{"formula": "MnCuAu", "sg": "I4mm", "xc": "r²SCAN", "main component Vzz of the EFG tensor at Mn [×10²¹ V/m²]": -0.27}
{"formula": "CsNa2AuO2", "sg": "Pnnm", "xc": "r²SCAN", "main component Vzz of the EFG tensor at Au [×10²¹ V/m²]": -57.1, "electric field gradient asymmetry η at the gold nucleus": 0.04, "modulus of the gold nuclear quadrupole coupling e²Qq/h [MHz]": 755, "max. NQR freq. (Au) [MHz]": 378}
{"formula": "Pt2LaBa", "sg": "P4/mmm, #123", "xc": "r²SCAN", "main component Vzz of the EFG tensor at Pt [×10²¹ V/m²]": -6.44, "electric field gradient asymmetry η at the platinum nucleus": 0.00}
{"formula": "Al2PtNi", "sg": "P4/mmm, #123", "xc": "r²SCAN", "main component Vzz of the EFG tensor at Pt [×10²¹ V/m²]": -2.73, "electric field gradient asymmetry η at the platinum nucleus": 0.00}